Simulation summary

We ran PBEsol on a substitutional Cl impurity at the S site (site 1 of 2) in barium strontium sulfide (BaSr₂S₃) [Immm] (1 out of 15) and found that its energy of substitution is 0.23 eV.
When a substitutional In impurity at the Zn site in lanthanum zinc nickel germanide (LaZnNiGe₂) [I-4m2] (1 out of 5) is calculated with optB88-vdW (remark: doubtful: it includes the strain energy of another functional's geometry), the energy of substitution is 0.94 eV.
When a substitutional Cr impurity at the Mo site (next to 4 S and 2 Se) in Ta₂Mo₃S₅Se₅ [P1] (1 out of 6) is calculated with r2SCAN+rVV10, the energy of substitution is 1.15 eV.
We ran MACE-MPA-0 (machine-learned potential) on Al substituting for Si in CaFe2Si2 [I4/mmm] (1 in 10) and found that its energy of substitution is 1.27 eV.
When a substitutional Pb impurity at the In site in Zr-In-Sn compound Zr₂InSn [P4/mmm] (1 out of 8) is calculated with PBEsol, the energy of substitution is 0.52 eV.
When Ga substituting for Al in C11b Cr2Al [I4/mmm] (1 in 9) is calculated with r2SCAN, the energy of substitution is 0.27 eV.
We ran r2SCAN+rVV10 on a substitutional I impurity at the Se site in beryllium zinc selenide (BeZnSe₂) [P-4m2] (1 out of 16) and found that its energy of substitution is 2.82 eV.
We ran PET-OMat-S (machine-learned potential) on Cl substituting for Te (site 2 of 2) in RhPd3Te6 [R3] (1 in 18) and found that its energy of substitution is -0.24 eV.
When a substitutional W impurity at the Sc site (next to 2 As and 3 S) in Sc₈As₄S₃ [C2/m] (1 out of 16) is calculated with r2SCAN, the energy of substitution is 4.90 eV.
We ran r2SCAN on a substitutional Ga impurity at the Zn site in La-Ir-Zn compound LaIrZn [P31m] (1 out of 9) and found that its energy of substitution is -0.55 eV.
We ran HSE06 on a substitutional Ca impurity at the Mg site (site 1 of 2) in magnesium bismuth oxide (MgBiO₃) [R3] (1 out of 8) (remark: doubtful: it includes the strain energy of another functional's geometry) and found that its energy of substitution is -1.06 eV.
We ran mBEEF on a substitutional Ni impurity at the Fe site (next to 3 Fe and 5 Si) in iron silicide (Fe₁₁Si₅) [Pm-3m] (1 out of 22) (remark: doubtful: it includes the strain energy of another functional's geometry) and found that its energy of substitution is -0.57 eV.